Simulation summary

1. (11-20) InZnAsSe surface (R3m), 8.3 Å film: HISS electron affinity χ 3.69 eV
2. Sr2AlGeP (P21/m), (010) surface, 16.9 Å film: HSE electron affinity χ 2.84 eV